Compound	Space group	System	Theory	Remark	Heat of formation [eV atom⁻¹]
Ti3Te2Se	R32, rhombohedral	-	revTPSS	doubtful: it includes the strain energy of another functional's geometry	-0.86
Zn2Cd2S2SeTe	C2, monoclinic	periodic 1/1 multilayer	WC	-	-0.58
Sr2Rh	Fm-3m, cubic	-	GGA-PBEsol	-	-0.07
Y2FeAg	P4/mmm	-	DFT-LDA	doubtful: it includes the strain energy of another functional's geometry	-0.14
Fe3Co3Pt2	Pmm2, orthorhombic	periodic 1/1 multilayer	GGA-PBEsol	-	-0.05
Al4Se3STe2	Cm, monoclinic	-	PBEsol+D3	doubtful: it includes the strain energy of another functional's geometry	-0.72
CdHgSeS	R3m	1 + 1 superlattice	r2SCAN+rVV10	doubtful: it includes the strain energy of another functional's geometry	-0.38
SrCaPd4Al2	P2_1/m, monoclinic	periodic 2/2 multilayer	BEEF-vdW	doubtful: it includes the strain energy of another functional's geometry	-0.74